Simulation summary

At the HSE06 level, the complex formed by lutetium substituting for hafnium and niobium substituting for hafnium (LuHf–NbHf) in baddeleyite-type HfO2 (charge +1, spin 1/2, about C1 symmetry, nucleus: O with 3 Hf at 2.06 to 2.16 Å, 2.65 Å from the atom with the most spin) shows a ¹⁷O isotropic hyperfine coupling constant of -12.0 MHz, an electron–nuclear dipolar coupling constant T for ¹⁷O (A∥ = A_iso + 2T) of -12.3 MHz, an integrated spin magnetization in the atom's Voronoi volume of 0.071 electrons, an atomic s spin population ρs (PAW sphere) of 0.002 electrons and a l = 1 component of the spin population in the atom's PAW sphere of 0.064 electrons.